Computed values

Nb2In [I4/mmm] by GGA-PBEsol → DOS within ~0.4 eV of E_F 0.897 states/eV per atom
Ba4CaTa3O12 [Im-3m], C_O center (next to 1 Ta), doped with 8.33% carbon by r²SCAN+D3(BJ) → DOS within ~0.4 eV of E_F 0.273 states/eV per atom
fluorite-type PtSn2 [Fm-3m], Au_Pt center, site fraction 1/8 by HSE → DOS within ~0.4 eV of E_F 0.309 states/eV per atom
GeSiC [Cm], P_C center (site 1 of 2), site fraction 1/12 by GFN1-xTB (tight binding) → DOS within ~0.4 eV of E_F 0.129 states/eV per atom
Cr2WMoN4 [P3m1], Sn_Cr center (site 2 of 4), doped with 25% tin by HSE → DOS within ~0.4 eV of E_F 0.244 states/eV per atom, electron spin polarization in an energy window around E_F -19.87 %, M_tot per cell 7.915 μB, maximum local spin moment 2.527 μB
purple plague (AuAl2) [Fm-3m] by rev-vdW-DF2 → DOS within ~0.4 eV of E_F 0.304 states/eV per atom
La3Sb [Pm-3m], Ga_Sb center, site fraction 1/8 by SG4 → DOS within ~0.4 eV of E_F 1.203 states/eV per atom
Ta2W2S7Te [P3m1], Al_W center (next to 3 S and 3 Te), site fraction 1/8 by r²SCAN+D3(BJ) (remark: doubtful: the cells may differ in a second way, such as a distortion that only some of them made, so their differences needn't come from the stated change) → DOS within ~0.4 eV of E_F 0.399 states/eV per atom
HfFeRhIn [F-43m], Hf_In (q = 0) center, supercell size: 32 atoms by GGA-PBEsol → DOS within ~0.4 eV of E_F 0.507 states/eV per atom
trigonal BaSi2 [P-3m1], Na substituting for Ba, 11.1% Na by vdW-DF3-opt2 → DOS within ~0.4 eV of E_F 0.303 states/eV per atom
ZrPd4Al3 [R-3m], Ta_Zr center, site fraction 1/4 by TM → DOS within ~0.4 eV of E_F 0.519 states/eV per atom
Sc3Rh2PdGa3 [P31m], Pd_Sc (q = 0) center, supercell size: 27 atoms by optB88-vdW → DOS within ~0.4 eV of E_F 0.595 states/eV per atom
TiSn3S4Te4 [C2/m] by HISS → DOS within ~0.4 eV of E_F 0.184 states/eV per atom
Sc4Ta2B3C [P1] by GGA-PBEsol → DOS within ~0.4 eV of E_F 0.651 states/eV per atom, Voigt–Reuss–Hill shear modulus 67.81 GPa, VRH Young's modulus 170.4 GPa, E_mix (ref. Sc2TaC2 and Sc2TaB2, both C2/c) -2.948 meV/atom, Voigt-Reuss-Hill Poisson ratio ν_VRH 0.256, longitudinal acoustic velocity (polycrystalline average) 5.724 km s⁻¹
Sr2Al3Sn [R-3m] by HSE → DOS within ~0.4 eV of E_F 0.329 states/eV per atom
Mn2PtNi9 [Cmmm], V_Ni (q = 0) center (site 3 of 4), supercell size: 24 atoms by HSE03 → DOS within ~0.4 eV of E_F 0.303 states/eV per atom, electron spin polarization in an energy window around E_F -33.75 %, M_tot per cell 32.44 μB, maximum local spin moment 4.035 μB
Zr2Al2Si2C5 [R-3m] by LAK → DOS within ~0.4 eV of E_F 0.122 states/eV per atom
Sc5PSe4 [I4/m], Br_Se center, site fraction 1/12 by r²SCAN+SOC → DOS within ~0.4 eV of E_F 0.479 states/eV per atom
IrNi5 [P-62m], V_Ir (q = 0) center, supercell size: 36 atoms by BEEF-vdW → DOS within ~0.4 eV of E_F 1.501 states/eV per atom, electron spin polarization in an energy window around E_F -52.16 %, M_tot per cell 24.08 μB, maximum local spin moment 0.817 μB
Co3Al3Si [R-3m], neutral Si vacancy, 28-atom cell by r²SCAN → DOS within ~0.4 eV of E_F 0.413 states/eV per atom, electron spin polarization in an energy window around E_F 24.54 %, M_tot per cell 4.032 μB, maximum local spin moment 0.429 μB
Hf6InSb [Pm-3] by AM05 → DOS within ~0.4 eV of E_F 1.086 states/eV per atom
InGa3As3Sb [R3m], Sn_Ga center (site 1 of 3), site fraction 1/12 by BEEF-vdW → DOS within ~0.4 eV of E_F 0.159 states/eV per atom
Hf3VC4 [Pm-3m], W substituting for Hf, 1 in 12 by WC → DOS within ~0.4 eV of E_F 0.350 states/eV per atom
Hf2CoAl8 [P4/mmm], Zr_Hf center, site fraction 1/8 by BEEF-vdW → DOS within ~0.4 eV of E_F 0.378 states/eV per atom
BaCu2InS4 [I-42m], Ga substituting for In, 1 in 4 by r²SCAN → DOS within ~0.4 eV of E_F 0.363 states/eV per atom
HfTa5C5 [C2/m], V_Ta (q = 0) center (site 1 of 3), supercell size: 33 atoms by r²SCAN → DOS within ~0.4 eV of E_F 0.277 states/eV per atom
Ge2SbSe3 [P-1], As_Ge center (3-fold site), site fraction 1/12 by HSE → DOS within ~0.4 eV of E_F 0.165 states/eV per atom
Y2ZrN3 [I4/mmm], Sc substituting for Y, 1 in 10 by r²SCAN+SOC → DOS within ~0.4 eV of E_F 0.184 states/eV per atom
Ca2Pd4InSb3 [P-4m2], In_Sb (q = 0) center (4-fold site), supercell size: 30 atoms by r²SCAN+SOC → DOS within ~0.4 eV of E_F 0.462 states/eV per atom
Ag5Cu4 [P-3m1] by DFT-LDA → DOS within ~0.4 eV of E_F 0.287 states/eV per atom
VHf2TaC4 [R-3m] by MS-PBEl → DOS within ~0.4 eV of E_F 0.322 states/eV per atom
CaLaPt4 [F-43m], Au_Pt center, site fraction 1/16 by r²SCAN+rVV10 → DOS within ~0.4 eV of E_F 0.521 states/eV per atom